First-principles data

the reaction CH3CH2C(O)CCCHCHCH* → CH3CH2C(O)CCCHCHC* + H* on Mo(321); harmonic transition-state theory on rev-vdW-DF2 (remark: this method missed its lab check on barriers); log10 k_fwd (s⁻¹) at 200 °C 7.5; log10 k_fwd (s⁻¹) at 300 °C 8.5; log10 k_fwd (s⁻¹) at 400 °C 9.1; log₁₀(k_−1/s⁻¹), reverse step, per site with θ = 1 for each reacting adsorbate, T = 300 °C 3.0
the reaction Ru(C2H5)Cp(CO)2* + H* → RuCp(CO)2* + C2H6* on Ru(0001) precovered with 10.1 H per nm², 1.59 nm² cell; harmonic transition-state theory on rev-vdW-DF2 (remark: this method missed its lab check on clean surfaces' barriers; the barrier may be too high, as the path starts above the reactants' lowest state; the search may have missed a lower arrangement of the layer; may be too fast, as any rise to the separated fragments isn't counted); log10 k_fwd (s⁻¹ per site, unit coverages) at 200 °C 1.2; log10 k_fwd (s⁻¹ per site, unit coverages) at 300 °C 3.3; log10 k_fwd (s⁻¹ per site, unit coverages) at 400 °C 4.8
CCHCHC(C)O* → CHCHC* + CCO* on Rh(211); harmonic transition-state theory on r2SCAN+rVV10//rev-vdW-DF2 (remark: the same calculation in rev-vdW-DF2 missed its lab check on barriers; the slab's lower magnetic state isn't used); log10 k_fwd (s⁻¹) at 200 °C 0.9; log10 k_fwd (s⁻¹) at 300 °C 3.1; log10 k_fwd (s⁻¹) at 400 °C 4.7; log₁₀(k_−1/s⁻¹), reverse step, per site with θ = 1 for each reacting adsorbate, T = 300 °C 0.8
the reaction BHOC(CH3)(CHC(CH3)(O))* → acac* + BH* on Ir(111), acac: acetylacetonate; harmonic transition-state theory on rev-vdW-DF2 (remark: this method missed its lab check on barriers); log10 k_fwd (s⁻¹) at 200 °C 5.9; log10 k_fwd (s⁻¹) at 300 °C 7.2; log10 k_fwd (s⁻¹) at 400 °C 8.0; log₁₀(k_−1/s⁻¹), reverse step, per site with θ = 1 for each reacting adsorbate, T = 300 °C 7.3
SiF2I2* → SiFI2* + F* on the Si-terminated (10-11) surface of hexagonal MoSi2; harmonic transition-state theory on r2SCAN+rVV10//rev-vdW-DF2 (remark: the same calculation in rev-vdW-DF2 missed its lab check on barriers); log10 k_fwd (s⁻¹) at 200 °C 3.1; log10 k_fwd (s⁻¹) at 300 °C 4.7; log10 k_fwd (s⁻¹) at 400 °C 5.9; log10 γ at 300 °C, γ = reaction probability per gas-surface collision -7.8